Calculated properties

hybrid DFT (HSE06) run on tetragonal BaAgTeF [No. 129], manganese incorporated on the silver sublattice, on 1 of 8 sublattice sites finished: computed widest gap near the Fermi level = 2.172 eV, computed gap between filled and empty levels = 0.000 eV, net spin moment of the cell = 4 μB, largest spin moment on one atom = 4.192 μB